Computed values

baddeleyite-type hafnia, lead substitutional on hafnium, μ_tot(q = 0) = 0 μB, μ_tot(q = -1) = 1 μB by DFT (r2SCAN) (remark: one charge is never the lowest (negative U); such barriers missed their lab check, and real ones can be far lower) → classical capture barrier from the configuration-coordinate curves (electron capture at charge 0) 0.23 eV, Marcus capture barrier (electron capture at charge 0) 0.22 eV
amorphous In-Ga oxide (In:Ga = 1:2), O atom (of those within 4 Å) whose 1s level changes most at an O vacancy holding one H (charge +1) by HSE06 ΔSCF on r2SCAN geometries (remark: not checked against measurements; a learned potential made the glass; some sites include a lasting rearrangement of the glass) → scatter (1σ) of the core-level O 1s binding-energy shift (over 6 sites) 0.37 eV
a-In–Ga–Zn–O with cation ratio In:Ga:Zn = 2:2:1, Zn atom (bonded to 4 O; 3.57 Å from the defect) at interstitial H (charge -1; as a hydroxyl; nearest metals Zn at 2.5 Å, In at 2.7 Å, In at 2.8 Å, Ga at 2.9 Å and Zn at 2.9 Å) by HSE06 on r2SCAN geometries (remark: such values missed their lab check; a learned potential made the glass; it may ionize in a larger cell; metals trap two of the electrons, and in HSE06 such forms are almost never as stable as charge +1; includes a lasting rearrangement of the glass) → quadrupole coupling C_Q of ⁶⁷Zn -12.1 MHz
gas-phase reaction Hf(CH3)2Cp2 + cyclo[OSiH2OSiH2] → Hf(OSiH2OSiH2CH3)(CH3)Cp2, second reactant: a molecular model of a siloxane ring of two Si; surface modeled: silica by r2SCAN-D4//ωB97X-D3(BJ) (remark: not checked against measurements) → activation enthalpy at 298 K (from separated reactants, singlet path) 8.8 kJ/mol
Ir(MeCp)(cod) adsorbed on Ir(211) precovered with 7.7 O per nm², 1.82 nm² cell, cod: 1,5-cyclooctadiene by optB88-vdW//rev-vdW-DF2 (remark: the same calculation in rev-vdW-DF2 missed its lab check on clean surfaces; an adsorbed state may be short-lived; it binds differently on the clean surface) → change in adsorption energy from the clean surface (positive if weaker) 1.64 eV
amorphous SiO2 with 4.1 OH per nm², reaction O-H* + HfCp2Me2 → O-Hf(C5H5)2Me* + CH4 (HfCp2Me2 = bis(cyclopentadienyl)dimethylhafnium) at a full inhibitor layer of butylphosphonic acid (bound by BuPO3H2 + OH* → PC4H10O3* + H2O; 3.4 per nm²), 1.45 nm² cell, gas at 10 Pa by transition-state theory on HSE06-D3(BJ)//r2SCAN+rVV10 (remark: not checked against measurements; from a constrained structure, not a true saddle; one patch of a glass that a learned potential made; the slab has a lower form; with estimated vibrations) → log10 of the rate constant of the reaction from the adsorbed state in s⁻¹ (250 °C) -21.8
NbF3(a) → NbF2(a) + F(a) on the Si-terminated (10-12) face of NbSi2 by harmonic transition-state theory on r2SCAN+rVV10//rev-vdW-DF2 (remark: the same calculation in rev-vdW-DF2 missed its lab check on barriers; the surface itself rearranges; no saddle, as the path falls straight to the products) → log10 of the forward rate constant in s⁻¹ (200 °C) 10.3, log10 of the forward rate constant in s⁻¹ (300 °C) 10.7, log10 of the forward rate constant in s⁻¹ (400 °C) 11.0, log10 of the backward rate constant in s⁻¹ (300 °C, per site at unit coverages) 8.4
IrF3⁻ formation by electron attachment to gas-phase IrF3Cl with loss of a neutral chlorine atom by PBE0-D3(BJ)//ωB97X-D3(BJ) (remark: not checked against measurements; a ground state's spin is unsure) → thermochemical threshold energy at 0 K 0.18 eV